Relaxed structures from a DFT study of interstitial H near the interface of HfO2 on Ga-terminated GaAs(001)

They can include metastable forms and reference structures, such as a clean host or a free molecule. Learned potentials proposed many of the starting structures, and made any amorphous part.

A periodic cell (As40Ga48H3Hf38O87, charge -1), relaxed in r2SCAN:
216
Lattice="11.3358 0 0 0 11.3358 0 0.2078 -0.655 27.7449" pbc="T T T"
Ga 8.268 0.302 0.248
Ga 3.38 10.828 0.169
Ga 5.614 8.34 0.267
Ga 5.943 2.694 0.419
Ga 11.085 3.062 0.395
Ga 2.507 5.527 0.475
Ga 0.408 8.161 0.579
Ga 8.699 5.588 0.769
As 4.279 1.346 1.502
As 7.08 9.865 1.618
As 9.931 1.366 1.724
As 4.224 6.887 1.719
As 1.68 9.834 1.755
As 1.367 4.047 1.934
As 7.158 4.165 1.938
As 10.123 7.055 2.01
Ga 8.548 8.578 3.093
Ga 0.108 11.261 3.082
Ga 3 2.594 3.232
Ga 5.694 5.626 3.225
Ga 2.908 8.32 3.22
Ga 8.62 2.738 3.269
Ga 0.107 5.556 3.375
Ga 5.341 0.319 3.476
H 4.342 1.316 4.371
As 1.465 1.277 4.603
As 4.329 4.165 4.619
As 7.185 7.054 4.559
As 4.313 9.742 4.615
As 10.035 9.865 4.569
As 7.236 1.325 4.657
As 9.981 4.153 4.715
As 1.531 6.982 4.723
Ga 8.641 -0.096 6.039
Ga 0.088 2.709 6.045
Ga 5.778 2.744 6.018
Ga 8.534 5.606 6.038
Ga 0.073 8.436 6.035
Ga 5.772 8.401 6.022
Ga 2.9 11.182 6.012
Ga 2.953 5.564 6.084
As 4.34 1.304 7.397
As 1.517 4.123 7.444
As 9.983 7.008 7.432
As 7.175 9.836 7.426
As 10.018 1.322 7.497
As 7.154 4.179 7.499
As 4.365 7.001 7.489
As 1.476 9.823 7.505
Ga 5.751 -0.078 8.834
Ga 2.971 2.724 8.827
Ga 0.074 5.555 8.803
Ga 8.561 8.415 8.84
Ga 0.072 -0.097 8.933
Ga 8.596 2.749 8.899
Ga 5.758 5.598 8.93
Ga 2.913 8.399 8.901
As 1.573 1.343 10.265
As 7.162 1.305 10.295
As 4.327 4.145 10.3
As 10.027 4.191 10.298
As 1.486 6.906 10.255
As 7.18 7.041 10.323
As 4.365 9.846 10.285
As 9.919 9.817 10.293
Ga 0.208 2.802 11.643
Ga 11.34 8.317 11.578
Ga 2.967 -0.061 11.705
Ga 5.766 2.743 11.696
Ga 2.883 5.514 11.744
Ga 8.608 5.625 11.712
Ga 5.762 8.463 11.749
Ga 8.471 -0.164 11.782
As 10.09 1.348 12.897
As 1.498 9.7 12.861
As 7.174 4.228 13.121
As 4.329 6.997 13.052
As 4.378 1.382 13.179
As 9.959 7.021 13.184
As 1.51 4.117 13.276
As 7.047 9.8 13.354
Ga 11.158 10.878 14.063
Ga 8.603 2.64 14.245
Ga 2.783 8.3 14.391
Ga 5.58 5.504 14.489
Ga 0.268 5.845 14.516
Ga 6.005 0.328 14.683
Ga 3.266 2.997 14.652
Ga 8.681 8.503 14.71
O 7.592 1.27 14.908
O 9.805 9.957 14.954
O 1.649 6.977 15.088
O 4.3 4.397 15.319
H 3.358 9.267 15.45
O 0.569 -0.139 15.728
O 9.043 2.977 16.043
O 3.13 2.028 16.175
O 5.942 6.104 16.201
O 11.092 5.445 16.278
O 8.215 7.815 16.396
O 5.827 0.832 16.485
O 10.903 8.114 16.5
O 5.488 9.127 16.855
Hf 1.659 0.916 17.017
Hf 7.832 1.456 17.015
Hf 10.48 10.179 16.954
O 0.772 2.766 17.119
O 3.325 -0.223 17.182
O 8.756 -0.198 17.206
Hf 1.419 7.01 17.15
O 3.485 7.264 17.195
Hf 10.408 3.82 17.284
Hf 4.235 5.25 17.273
Hf 6.389 7.584 17.528
O 2.204 5.132 17.63
O 1.685 8.986 17.784
Hf 9.724 7.326 17.902
Hf 3.781 9.32 17.907
Hf 4.556 1.379 17.961
O 11.371 0.288 18.178
O 4.08 3.466 18.275
O 9.26 5.306 18.311
O 6.552 1.973 18.631
O 9.17 2.33 18.559
O 5.353 6.044 18.731
O 10.3 9.156 18.748
Hf 1.99 3.542 18.859
O 0.207 6.929 18.871
O 7.914 7.804 18.929
O 2.481 1.516 18.958
O 4.922 -0.155 19.206
O 11.267 3.839 19.191
O 5.044 8.438 19.367
Hf 0.879 8.954 19.671
Hf 10.595 1.13 19.848
O 2.725 10.052 20.025
O 2.543 7.316 20.053
Hf 9.628 4.694 20.197
Hf 7.66 2.115 20.299
O 8.831 0.441 20.421
Hf 4.52 6.732 20.549
O 2.295 4.584 20.571
O 0.221 10.736 20.655
O 7.719 4.109 20.837
Hf 4.888 9.974 20.812
Hf 7.926 8.031 20.876
O 0.807 1.871 21.046
Hf 2.308 0.421 21.128
O 9.732 2.735 21.085
O 9.28 6.529 21.098
O 5.044 4.732 21.308
O 6.777 9.678 21.325
O 6.44 6.79 21.364
O 11.163 5.07 21.536
Hf 1.452 6.377 21.493
O 0.459 8.169 21.522
O 9.256 9.389 21.631
O 3.495 2.167 21.696
O 6.734 1.146 21.797
O 4.372 8.335 21.958
O 4.147 -0.088 22.146
Hf 3.406 4.046 22.238
Hf 8.088 -0.38 22.281
Hf 6.685 4.933 22.446
O 3.235 6.201 22.43
Hf 11.267 3.105 22.46
Hf 11.073 9.855 22.631
O 1.621 10.747 22.738
Hf 10.047 6.303 23.093
O 9.915 0.191 23.15
O 1.642 3.878 23.221
O 7.986 6.253 23.327
Hf 4.725 1.454 23.392
O 9.919 4.234 23.543
O 0.695 6.414 23.524
O 6.378 3.036 23.553
O 10.119 8.314 23.733
Hf 4.154 7.631 23.853
O 0.36 1.952 24.025
O 5.571 5.621 24.056
O 7.681 10.275 24.094
O 3.922 3.402 24.196
O 4.359 9.761 24.421
O 3.001 1.098 24.504
O 6.049 7.99 24.534
O 2.294 8.29 24.518
Hf 2.424 10.374 24.685
O 5.904 0.702 24.835
O 11.507 10.224 24.766
Hf 1.934 2.913 25.088
Hf 10.57 0.705 25.169
O 3.344 6.131 25.233
O 9.157 2.156 25.288
Hf 7.145 2.344 25.329
O 9.639 6.276 25.281
Hf 7.4 6.523 25.286
Hf 6.177 9.837 25.292
Hf 1.396 6.565 25.424
O 7.774 4.385 25.493
Hf 9.862 4.244 25.577
O 0.622 4.564 25.573
Hf 9.9 8.793 25.633
Hf 4.755 4.709 25.712
O 7.986 8.345 26.093
O 0.527 1.796 26.464
O 9.579 10.669 26.469
O 5.75 3.08 26.627
O 11.429 7.916 26.55
O 2.451 10.578 26.6
O 3.095 3.87 26.657
O 5.871 6.235 26.69
O 5.092 9.243 27.134
O 7.343 0.948 27.191
H 8.256 5.894 27.458
O 1.766 6.289 27.518
O 10.037 3.725 27.575

A periodic cell (As40Ga48H3Hf38O87, charge -1), relaxed in r2SCAN:
216
Lattice="11.3358 0 0 0 11.3358 0 0.2078 -0.655 27.7449" pbc="T T T"
Ga 8.309 0.375 0.24
Ga 5.53 8.316 0.249
Ga 3.377 10.85 0.199
Ga 5.925 2.674 0.42
Ga 11.069 3.057 0.39
Ga 2.515 5.537 0.462
Ga 0.415 8.158 0.563
Ga 8.689 5.591 0.776
As 7.199 9.788 1.543
As 4.364 1.293 1.625
As 4.215 6.879 1.747
As 1.677 9.81 1.73
As 9.909 1.406 1.764
As 1.33 4.094 1.919
As 7.147 4.161 1.927
As 10.121 7.059 2.006
Ga 0.069 11.209 3.033
Ga 2.985 2.734 3.115
Ga 5.793 11.194 3.077
Ga 5.707 5.612 3.233
Ga 2.907 8.349 3.239
Ga 8.587 8.535 3.188
Ga 8.581 2.77 3.318
H 2.786 0.03 3.392
Ga 0.06 5.566 3.422
As 1.789 1.016 4.327
As 7.154 1.274 4.61
As 4.311 4.169 4.626
As 7.17 7.042 4.588
As 4.37 9.805 4.559
As 10.018 9.904 4.613
As 1.536 6.987 4.73
As 9.983 4.129 4.767
Ga 0.23 2.552 5.858
Ga 5.751 2.727 6.011
Ga 8.54 5.599 6.043
Ga 0.076 8.444 6.043
Ga 5.756 8.419 6.008
Ga 8.604 -0.055 6.08
Ga 2.925 5.552 6.128
Ga 2.979 11.157 6.087
As 1.466 4.092 7.419
As 9.982 7.012 7.438
As 7.162 9.832 7.438
As 4.349 1.326 7.45
As 10.037 1.367 7.466
As 7.146 4.157 7.48
As 4.36 7.008 7.484
As 1.484 9.824 7.517
Ga 2.936 2.764 8.834
Ga 0.079 5.545 8.796
Ga 8.559 8.418 8.846
Ga 5.763 -0.082 8.863
Ga 11.38 -0.073 8.913
Ga 8.599 2.73 8.89
Ga 5.748 5.587 8.915
Ga 2.913 8.391 8.918
As 1.564 1.343 10.262
As 7.163 1.308 10.315
As 4.321 4.15 10.309
As 10.015 4.193 10.292
As 1.479 6.903 10.264
As 7.172 7.033 10.316
As 4.36 9.846 10.298
As 9.92 9.822 10.294
Ga 0.197 2.803 11.636
Ga 11.336 8.319 11.579
Ga 2.958 -0.055 11.706
Ga 5.755 2.74 11.704
Ga 8.601 5.622 11.707
Ga 8.474 -0.164 11.79
Ga 2.88 5.52 11.751
Ga 5.762 8.458 11.752
As 10.089 1.351 12.907
As 1.492 9.704 12.863
As 7.166 4.23 13.123
As 4.324 7.003 13.066
As 4.372 1.377 13.191
As 9.952 7.019 13.182
As 1.507 4.111 13.274
As 7.048 9.798 13.361
Ga 11.16 10.884 14.07
Ga 8.595 2.643 14.245
Ga 2.769 8.305 14.394
Ga 5.571 5.498 14.492
Ga 0.261 5.835 14.503
Ga 5.998 0.322 14.7
Ga 3.257 2.989 14.659
Ga 8.684 8.501 14.711
O 7.579 1.279 14.914
O 9.81 9.954 14.961
O 1.631 6.981 15.081
O 4.29 4.392 15.327
H 3.327 9.267 15.472
O 0.578 -0.146 15.738
O 9.043 2.978 16.044
O 3.128 2.015 16.183
O 5.933 6.098 16.206
O 11.103 5.433 16.275
O 8.207 7.811 16.399
O 5.834 0.811 16.51
O 10.881 8.1 16.506
O 5.47 9.112 16.849
Hf 1.671 0.901 17.032
Hf 7.838 1.457 17.015
Hf 10.484 10.173 16.957
O 0.767 2.749 17.136
Hf 1.387 6.99 17.14
O 3.342 -0.233 17.236
O 8.766 -0.197 17.211
O 3.456 7.253 17.182
Hf 10.409 3.815 17.285
Hf 4.227 5.247 17.275
Hf 6.392 7.582 17.52
O 2.196 5.123 17.625
O 1.655 8.976 17.771
Hf 9.708 7.328 17.916
Hf 3.75 9.27 17.887
Hf 4.568 1.393 17.984
O 11.38 0.273 18.191
O 4.077 3.472 18.285
O 9.25 5.305 18.308
O 6.571 2.015 18.62
O 9.184 2.323 18.562
O 5.338 6.066 18.731
O 10.292 9.154 18.757
Hf 1.979 3.539 18.859
O 0.194 6.922 18.878
O 7.901 7.815 18.936
O 2.478 1.521 18.972
O 11.265 3.856 19.193
O 4.946 -0.035 19.316
O 5.025 8.467 19.364
Hf 0.873 8.958 19.669
Hf 10.59 1.124 19.848
O 2.54 7.324 20.048
O 2.728 10.057 20.012
Hf 9.624 4.699 20.194
Hf 7.658 2.117 20.303
O 8.825 0.441 20.429
O 2.287 4.588 20.57
Hf 4.514 6.747 20.555
O 0.22 10.733 20.66
O 7.716 4.113 20.84
Hf 4.886 9.991 20.814
Hf 7.925 8.042 20.882
O 0.803 1.87 21.047
Hf 2.316 0.427 21.118
O 9.728 2.738 21.082
O 9.274 6.534 21.098
O 5.041 4.746 21.306
O 6.773 9.683 21.344
O 6.438 6.8 21.363
O 11.157 5.074 21.538
Hf 1.447 6.381 21.487
O 0.456 8.172 21.521
O 9.255 9.396 21.638
O 3.503 2.171 21.689
O 6.74 1.157 21.816
O 4.372 8.339 21.967
O 4.134 -0.093 22.169
Hf 3.401 4.053 22.227
Hf 8.086 -0.376 22.294
Hf 6.683 4.946 22.442
O 3.229 6.207 22.426
Hf 11.262 3.109 22.455
Hf 11.079 9.86 22.631
O 1.623 10.753 22.737
Hf 10.043 6.304 23.092
O 9.919 0.198 23.151
O 1.64 3.879 23.214
O 7.983 6.264 23.332
Hf 4.723 1.46 23.382
O 9.911 4.235 23.542
O 0.693 6.418 23.517
O 6.373 3.055 23.559
O 10.121 8.315 23.732
Hf 4.164 7.635 23.858
O 0.357 1.96 24.025
O 5.568 5.64 24.053
O 7.705 10.273 24.118
O 3.918 3.412 24.188
O 4.365 9.762 24.432
O 2.999 1.11 24.497
O 2.302 8.296 24.526
O 6.06 8.001 24.551
Hf 2.433 10.385 24.686
O 5.908 0.705 24.821
O 11.512 10.229 24.77
Hf 1.933 2.918 25.082
Hf 10.572 0.71 25.16
O 3.347 6.128 25.23
O 9.154 2.159 25.296
Hf 7.141 2.351 25.325
O 9.634 6.276 25.28
Hf 7.405 6.528 25.294
Hf 6.18 9.852 25.301
Hf 1.398 6.568 25.412
O 7.766 4.391 25.502
Hf 9.862 4.247 25.577
O 0.617 4.562 25.564
Hf 9.901 8.799 25.629
Hf 4.755 4.7 25.696
O 7.998 8.343 26.127
O 0.521 1.798 26.465
O 11.427 7.91 26.532
O 9.597 10.675 26.483
O 5.739 3.067 26.626
O 2.495 10.626 26.598
O 3.098 3.868 26.654
O 5.861 6.236 26.691
O 5.108 9.253 27.15
O 7.33 0.935 27.173
H 8.248 5.902 27.465
O 1.756 6.273 27.498
O 10.038 3.737 27.579

A periodic cell (As40Ga48H3Hf38O87, net moment 1 μB), relaxed in r2SCAN:
216
Lattice="11.3358 0 0 0 11.3358 0 0.2078 -0.655 27.7449" pbc="T T T"
Ga 3.508 10.86 0.097
Ga 8.293 0.377 0.24
Ga 5.569 8.31 0.226
Ga 5.918 2.697 0.436
Ga 11.052 3.08 0.379
Ga 2.531 5.501 0.441
Ga 0.416 8.094 0.532
Ga 8.688 5.622 0.762
As 2.02 9.562 1.527
As 4.343 1.286 1.647
As 7.198 9.793 1.558
As 4.249 6.851 1.722
As 9.83 1.486 1.769
As 1.343 4.066 1.907
As 7.143 4.194 1.926
As 10.127 7.079 2.022
H 0.911 10.657 2.202
Ga 5.794 11.196 3.085
Ga 2.897 2.651 3.169
Ga 5.692 5.592 3.229
Ga 8.572 8.546 3.204
Ga 11.192 0.115 3.261
Ga 8.523 2.796 3.319
Ga 3.009 8.274 3.28
Ga 0.098 5.568 3.394
As 1.465 1.328 4.647
As 7.129 1.288 4.626
As 4.287 4.133 4.607
As 7.145 7.044 4.59
As 4.362 9.829 4.594
As 9.966 4.165 4.733
As 1.527 7 4.732
As 9.96 9.899 4.681
Ga 2.892 -0.126 6.027
Ga 5.726 2.734 6.027
Ga 5.75 8.434 6.047
Ga 8.543 -0.062 6.104
Ga 0.087 2.749 6.094
Ga 2.933 5.556 6.098
Ga 8.525 5.616 6.064
Ga 0.068 8.453 6.069
As 4.316 1.312 7.427
As 9.997 1.337 7.503
As 1.499 4.156 7.486
As 7.135 4.161 7.483
As 4.349 7.003 7.484
As 9.969 7.022 7.452
As 1.489 9.831 7.508
As 7.134 9.841 7.482
Ga 11.389 5.578 8.839
Ga 5.721 -0.076 8.878
Ga 11.396 -0.085 8.934
Ga 2.946 2.742 8.855
Ga 8.58 2.751 8.916
Ga 5.744 5.593 8.925
Ga 2.911 8.397 8.92
Ga 8.549 8.424 8.869
As 1.557 1.345 10.274
As 7.149 1.309 10.311
As 4.321 4.151 10.312
As 10.005 4.198 10.309
As 1.476 6.919 10.276
As 7.162 7.037 10.325
As 4.344 9.845 10.313
As 9.916 9.826 10.303
Ga 0.189 2.804 11.65
Ga 11.33 8.327 11.597
Ga 2.951 -0.055 11.724
Ga 5.756 2.744 11.714
Ga 8.588 5.628 11.721
Ga 8.463 -0.161 11.798
Ga 2.877 5.522 11.757
Ga 5.755 8.462 11.767
As 10.079 1.351 12.909
As 1.488 9.709 12.873
As 7.16 4.231 13.128
As 4.318 7.004 13.07
As 4.373 1.374 13.191
As 9.946 7.02 13.184
As 1.506 4.11 13.271
As 7.045 9.799 13.367
Ga 11.156 10.888 14.077
Ga 8.587 2.643 14.247
Ga 2.764 8.306 14.403
Ga 5.565 5.497 14.494
Ga 0.258 5.831 14.499
Ga 5.991 0.316 14.715
Ga 3.255 2.983 14.66
Ga 8.685 8.499 14.719
O 7.569 1.279 14.91
O 9.811 9.95 14.96
O 1.621 6.982 15.073
O 4.284 4.389 15.321
H 3.322 9.277 15.472
O 0.586 -0.156 15.737
O 9.045 2.972 16.038
O 3.131 1.996 16.172
O 5.931 6.094 16.204
O 11.111 5.418 16.265
O 8.203 7.807 16.399
O 5.841 0.792 16.524
O 10.869 8.085 16.504
O 5.461 9.1 16.841
Hf 1.685 0.884 17.034
Hf 7.846 1.45 17.013
Hf 10.491 10.163 16.959
O 0.772 2.732 17.134
Hf 1.374 6.974 17.135
O 8.775 -0.206 17.207
O 3.443 7.242 17.165
O 3.361 -0.244 17.265
Hf 10.415 3.802 17.28
Hf 4.227 5.243 17.271
Hf 6.395 7.581 17.516
O 2.195 5.112 17.614
O 1.642 8.968 17.758
Hf 9.703 7.324 17.925
Hf 3.736 9.239 17.878
Hf 4.58 1.396 18.001
O 11.391 0.258 18.19
O 4.081 3.468 18.278
O 9.253 5.298 18.3
O 6.587 2.029 18.608
O 9.2 2.31 18.552
O 5.334 6.074 18.724
Hf 1.978 3.53 18.848
O 10.295 9.148 18.759
O 0.193 6.912 18.879
O 7.898 7.82 18.938
O 2.482 1.517 18.972
O 11.271 3.855 19.186
O 4.956 0.042 19.395
O 5.032 8.481 19.357
Hf 0.877 8.954 19.664
Hf 10.598 1.111 19.845
O 2.55 7.321 20.031
O 2.741 10.05 19.998
Hf 9.632 4.695 20.186
Hf 7.666 2.112 20.298
O 8.828 0.432 20.422
Hf 4.521 6.748 20.55
O 2.292 4.583 20.556
O 0.232 10.723 20.656
O 7.724 4.108 20.833
Hf 4.899 9.992 20.816
Hf 7.933 8.044 20.885
O 0.813 1.86 21.042
Hf 2.337 0.424 21.101
O 9.735 2.73 21.069
O 9.283 6.534 21.088
O 5.048 4.744 21.292
O 6.446 6.8 21.358
O 6.78 9.681 21.373
O 11.163 5.064 21.532
Hf 1.455 6.374 21.468
O 0.466 8.165 21.515
O 9.268 9.395 21.639
O 3.53 2.162 21.673
O 6.757 1.162 21.826
O 4.374 8.335 21.963
O 4.137 -0.11 22.187
Hf 3.406 4.045 22.204
Hf 8.11 -0.37 22.293
Hf 11.265 3.095 22.447
Hf 6.69 4.944 22.425
O 3.234 6.2 22.414
Hf 11.094 9.856 22.626
O 1.633 10.751 22.731
O 9.952 0.214 23.126
Hf 10.055 6.297 23.077
O 1.65 3.859 23.194
O 7.997 6.251 23.32
Hf 4.741 1.457 23.364
O 9.907 4.225 23.524
O 0.706 6.401 23.503
O 6.381 3.063 23.568
O 10.143 8.303 23.732
Hf 4.182 7.626 23.848
O 0.361 1.96 24.032
O 5.574 5.645 24.04
O 7.803 10.276 24.139
O 3.926 3.414 24.172
O 4.385 9.74 24.433
O 3.017 1.11 24.482
O 6.101 7.999 24.496
O 2.312 8.289 24.521
Hf 2.46 10.38 24.66
O 5.942 0.689 24.794
O 11.516 10.228 24.773
Hf 1.944 2.91 25.063
Hf 10.574 0.704 25.154
O 3.353 6.119 25.231
O 9.151 2.149 25.304
Hf 7.143 2.349 25.326
O 9.645 6.263 25.276
Hf 7.421 6.522 25.276
Hf 6.233 9.838 25.258
Hf 1.404 6.559 25.388
O 7.772 4.391 25.516
O 0.623 4.541 25.535
Hf 9.876 4.235 25.554
Hf 9.908 8.807 25.622
Hf 4.764 4.691 25.672
O 8.006 8.337 26.123
O 0.505 1.794 26.474
O 11.436 7.909 26.531
O 9.605 10.677 26.508
O 5.738 3.062 26.633
O 3.114 3.843 26.641
O 2.544 10.651 26.578
O 5.866 6.247 26.67
O 5.234 9.283 27.11
O 7.303 0.937 27.199
H 8.227 5.954 27.492
O 1.706 6.178 27.472
O 10.04 3.776 27.576

A periodic cell (As40Ga48H3Hf38O87, net moment 1 μB), relaxed in r2SCAN:
216
Lattice="11.3358 0 0 0 11.3358 0 0.2078 -0.655 27.7449" pbc="T T T"
Ga 8.299 0.371 0.242
Ga 5.522 8.326 0.245
Ga 3.351 10.849 0.171
Ga 5.922 2.701 0.419
Ga 11.066 3.067 0.372
Ga 2.511 5.548 0.45
Ga 0.396 8.17 0.57
Ga 8.682 5.594 0.764
As 4.309 1.315 1.58
As 7.152 9.821 1.575
As 9.948 1.379 1.741
As 4.216 6.875 1.74
As 1.673 9.83 1.754
As 1.341 4.082 1.9
As 7.16 4.157 1.934
As 10.112 7.06 2.005
Ga 5.713 -0.067 3.144
Ga 2.925 2.66 3.149
Ga 0.128 11.254 3.088
Ga 5.7 5.599 3.228
Ga 2.9 8.324 3.226
Ga 8.573 8.547 3.173
Ga 8.613 2.737 3.277
Ga 0.094 5.569 3.387
H 4.62 0.969 4.236
As 1.506 1.282 4.587
As 7.215 1.281 4.623
As 4.319 4.119 4.598
As 7.175 7.029 4.578
As 4.346 9.748 4.593
As 10.055 9.875 4.589
As 9.988 4.139 4.72
As 1.54 6.973 4.729
Ga 0.11 2.698 6.047
Ga 5.772 2.712 6.008
Ga 5.774 8.389 6.041
Ga 2.927 11.186 6.008
Ga 8.64 -0.099 6.052
Ga 2.959 5.535 6.082
Ga 8.545 5.589 6.053
Ga 0.085 8.425 6.052
As 4.35 1.293 7.407
As 1.521 4.114 7.449
As 9.988 6.999 7.439
As 7.183 9.824 7.431
As 10.03 1.316 7.492
As 7.154 4.149 7.481
As 4.364 6.98 7.484
As 1.502 9.817 7.492
Ga 5.764 -0.095 8.847
Ga 2.972 2.718 8.836
Ga 0.078 5.546 8.813
Ga 0.085 -0.107 8.929
Ga 8.602 2.734 8.901
Ga 5.761 5.576 8.925
Ga 2.924 8.387 8.905
Ga 8.567 8.404 8.852
As 1.579 1.331 10.265
As 7.171 1.293 10.298
As 4.334 4.133 10.305
As 10.025 4.181 10.296
As 1.492 6.899 10.256
As 7.178 7.027 10.318
As 4.373 9.833 10.289
As 9.93 9.81 10.291
Ga 0.207 2.789 11.641
Ga 11.345 8.308 11.583
Ga 2.977 -0.07 11.709
Ga 5.772 2.726 11.705
Ga 2.891 5.509 11.747
Ga 8.605 5.615 11.71
Ga 8.481 -0.175 11.791
Ga 5.77 8.453 11.761
As 10.095 1.34 12.904
As 1.504 9.696 12.858
As 7.172 4.221 13.119
As 4.33 6.995 13.065
As 4.386 1.363 13.188
As 9.959 7.01 13.176
As 1.518 4.101 13.264
As 7.057 9.794 13.363
Ga 11.177 10.879 14.074
Ga 8.601 2.635 14.242
Ga 2.77 8.295 14.397
Ga 5.572 5.484 14.491
Ga 0.267 5.821 14.494
Ga 6 0.31 14.719
Ga 3.262 2.976 14.655
Ga 8.699 8.495 14.712
O 7.574 1.28 14.911
O 9.824 9.948 14.953
O 1.622 6.979 15.07
O 4.287 4.383 15.321
H 3.319 9.273 15.468
O 0.597 -0.154 15.738
O 9.054 2.972 16.033
O 3.131 1.995 16.169
O 5.931 6.086 16.202
O 11.116 5.417 16.262
O 8.203 7.803 16.389
O 5.845 0.791 16.529
O 10.866 8.087 16.502
O 5.458 9.096 16.829
Hf 1.686 0.891 17.042
Hf 7.85 1.456 17.012
Hf 10.495 10.168 16.956
O 0.772 2.738 17.147
Hf 1.365 6.975 17.134
O 8.778 -0.202 17.201
O 3.434 7.241 17.155
O 3.362 -0.239 17.279
Hf 10.414 3.807 17.284
Hf 4.221 5.243 17.272
Hf 6.396 7.578 17.504
O 2.191 5.118 17.626
O 1.636 8.969 17.759
Hf 9.699 7.332 17.924
Hf 3.73 9.232 17.86
Hf 4.581 1.407 18.004
O 11.388 0.263 18.192
O 4.076 3.474 18.284
O 9.246 5.306 18.297
O 9.201 2.318 18.549
O 6.589 2.045 18.602
O 5.322 6.089 18.724
O 10.29 9.155 18.757
Hf 1.971 3.54 18.865
O 0.184 6.917 18.877
O 7.89 7.826 18.929
O 2.476 1.528 18.98
O 11.264 3.871 19.192
O 4.949 0.085 19.424
O 5.006 8.498 19.355
Hf 0.872 8.964 19.668
Hf 10.587 1.125 19.842
O 2.533 7.335 20.044
O 2.726 10.066 20.009
Hf 9.62 4.713 20.188
Hf 7.655 2.127 20.303
O 8.818 0.449 20.424
O 2.28 4.596 20.574
Hf 4.508 6.765 20.555
O 0.215 10.736 20.659
O 7.712 4.125 20.837
Hf 4.874 10.01 20.816
Hf 7.919 8.06 20.875
O 0.799 1.878 21.042
Hf 2.32 0.441 21.109
O 9.723 2.748 21.073
O 9.265 6.547 21.093
O 5.032 4.763 21.3
O 6.764 9.698 21.338
O 6.434 6.816 21.357
O 11.149 5.087 21.538
Hf 1.442 6.39 21.486
O 0.447 8.178 21.519
O 9.248 9.408 21.636
O 3.503 2.179 21.698
O 6.746 1.18 21.828
O 4.368 8.35 21.972
O 4.12 -0.095 22.199
Hf 3.397 4.064 22.226
Hf 8.078 -0.363 22.289
Hf 11.257 3.121 22.445
Hf 6.678 4.964 22.431
O 3.222 6.218 22.427
Hf 11.071 9.869 22.625
O 1.609 10.772 22.737
O 9.91 0.211 23.148
Hf 10.037 6.32 23.084
O 1.634 3.891 23.213
O 7.978 6.274 23.332
Hf 4.712 1.466 23.388
O 9.906 4.249 23.541
O 0.685 6.427 23.522
O 6.364 3.078 23.566
O 10.109 8.325 23.732
Hf 4.16 7.647 23.858
O 0.344 1.978 24.023
O 5.559 5.659 24.048
O 7.696 10.284 24.115
O 3.909 3.424 24.191
O 2.991 1.122 24.513
O 2.291 8.307 24.516
O 4.358 9.771 24.453
O 6.058 8.016 24.55
Hf 2.424 10.395 24.671
O 5.906 0.721 24.83
O 11.496 10.236 24.768
Hf 10.559 0.718 25.147
Hf 1.923 2.93 25.077
O 3.339 6.142 25.237
O 9.142 2.17 25.3
Hf 7.134 2.371 25.317
O 9.626 6.295 25.289
Hf 7.399 6.544 25.29
Hf 6.183 9.865 25.301
Hf 1.392 6.587 25.411
O 7.762 4.411 25.51
Hf 9.858 4.262 25.567
O 0.613 4.583 25.576
Hf 9.892 8.808 25.628
Hf 4.749 4.713 25.686
O 7.983 8.362 26.14
O 0.516 1.808 26.456
O 11.42 7.931 26.55
O 9.579 10.685 26.481
O 5.737 3.084 26.632
O 2.442 10.61 26.597
O 3.094 3.881 26.653
O 5.854 6.252 26.692
O 7.312 0.936 27.201
O 5.082 9.264 27.166
H 8.223 5.922 27.489
O 1.763 6.309 27.517
O 10.029 3.742 27.576
